Compound & Space group & Theory & Convex hull distance ΔE$_{hull}$ [meV atom⁻¹] & Cohesive energy [eV per atom] & Density ρ [g cm⁻³] & Heat of formation with spin-orbit effects included [eV per atom] \\
\hline
orthorhombic AlSbO$_3$ & P2$_1$2$_1$2$_1$ & r2SCAN+rVV10 & 117 & 5.32 & 4.32 & -2.291 \\